DFT results

Compound  Case  Functional  Remark  Result
Si(100)-(2×1), with one F on each dimer atom  N atom (in C2H6N; bonded to 2 C, and to Si of the surface) of reacted Ta(NMe2)5 (split into C8H24FN4Ta (with F from the slab, with no bond to the surface) and C2H6N (on Si)), coverage 0.85 per nm²  r2SCAN+rVV10  other products may be lower  bond length N-C 1.45 Å; bond length N-Si (to the surface) 1.71 Å; height above the adsorbate-free surface's top heavy atom 0.2 Å
surface-hydroxylated anatase TiO2(001) (4.7 OH_t/nm²)  N atom (in C8H26N4Zr; bonded to 2 C and Zr; one of 2 alike) of reacted Zr(NMe2)4 (turned into C8H26N4Zr (with H2 from the slab, on O)), at a coverage of 0.78/nm²  r2SCAN+rVV10  the real surface's full reconstruction is left out; other products may be lower  bond length N-C 1.45 Å; bond length N-Zr 2.08 Å; height above the adsorbate-free surface's top heavy atom 2.7 Å
clean cubic TaN(100) in a distorted geometry  N atom (in C12H30N4W; bonded to C and W, and to Ta of the surface; one of 2 alike) of reacted W(NtBu)2(NMe2)2 (split into C10H24N3W (on N and Ta) and C2H6N (on Ta)), at a coverage of 0.65/nm²  r2SCAN+rVV10  the thin slab distorts; the surface is metastable, as it has a lower form; other products may be lower  bond length N-C 1.48 Å; bond length N-W 2.09 Å; bond length N-Ta (to the surface) 1.93 Å; height above the adsorbate-free surface's top heavy atom 1.6 Å
4H-silicon carbide  nearest-neighbor S_C–N_i pair, 4H polytype, +1 charge state, C1 symmetry  HSE06 at r2SCAN's lattice  -  bond length N-C (at the defect) 1.421 Å
hydroxylated hexagonal La2O3(0001), with 10.0 OH per nm²  N atom (in C8H24N4Ta; bonded to 2 C and Ta; accepting an H bond from O; one of 4 alike) of the adsorbed product of the step O-H* + Ta(NMe2)5 → O-Ta(NMe2)4* + HNMe2, coverage 0.83 per nm²  r2SCAN+rVV10  one of several forms of this termination; the surface is metastable, as it has a lower form; the product may have lower forms  bond length N-C 1.45 Å; bond length N-Ta 2.17 Å; hydrogen-bond length from H to its acceptor (accepted from O) 2.06 Å; height above the adsorbate-free surface's top heavy atom 1.8 Å
Pt(111)-(2×2) with 0.25 ML of O in fcc sites  N atom (in C5H4N; bonded to 2 C, and to Pt of the surface) of reacted pyridine (split into C5H4N (on O and Pt) and H (on Pt)), at a coverage of 0.94/nm²  r2SCAN+rVV10  other products may be lower  bond length N-C 1.36 Å; bond length N-Pt (to the surface) 2.07 Å; height above the adsorbate-free surface's top heavy atom 1.0 Å
clean (111) surface of iridium  N atom (bonded to 2 C and Zr; one of 2 alike) of intact adsorbed Zr(NEtMe)4, at a coverage of 0.63/nm²  r2SCAN+rVV10  -  bond length N-C 1.46 Å; bond length N-Zr 2.08 Å; height above the adsorbate-free surface's top heavy atom 3.9 Å